First-principles data

Crystal	Space group	System	Functional	Density of states N(E) averaged over approximately E$_F$ ± 0.4 eV [states/eV per atom]
Pt$_2$TaSSe$_5$	P3m1	-	mTASK	0.189
Au4CuInSn6	R3	neutral Au vacancy (site 4 of 4), 24-atom cell	DFT-PBEsol	0.404
W$_4$Ta$_3$N$_7$	P$\bar{6}$m2	$\mathrm{Sn_{W}}$ defect (site 1 of 2), doped with 8.33% tin	DFT (LDA)	0.312
WV$_6$Ge	Pm$\bar{3}$	neutral $\mathrm{Vac_{Ge}}$ defect, supercell of 32 atoms	DFT (r2SCAN)	1.038